First-principles data

## the reaction 1/2 [Cu(Me-amd)]2(g) → Cu(s) + CH3CHNCH3(g) + HCN(g) + 1/2 H2(g), Me-amd: N,N'-dimethylacetamidinate
rev-vdW-DF2 results
remark: this method missed its lab check, putting depositions too far uphill
reaction Gibbs energy at 200 °C with all gaseous species at partial pressures of 1 bar: -0.34 eV
reaction Gibbs energy at 300 °C with all gaseous species at partial pressures of 1 bar: -0.65 eV
reaction Gibbs energy at 400 °C with all gaseous species at partial pressures of 1 bar: -0.97 eV

## formation of solid NiSi2 from Ni(PF3)4(g), 2 SiHCl3(g) and 2 H2(g) with release of 4 PF3(g) and 6 HCl(g)
optB88-vdW//rev-vdW-DF2 results
remark: this method missed its lab check, putting depositions too far uphill
reaction Gibbs energy at 400 °C with all gaseous species at partial pressures of 1 bar: 0.38 eV

## reaction RuH2(PF3)4(g) + 3/2 [Al(CH3)2Cl]2(g) + 1/2 H2(g) → RuAl(s) + 2 Al(CH3)3(g) + 4 PF3(g) + 3 HCl(g)
rev-vdW-DF2 results
remark: this method missed its lab check, putting depositions too far uphill
reaction Gibbs energy at 400 °C with all gaseous species at partial pressures of 1 bar: -0.36 eV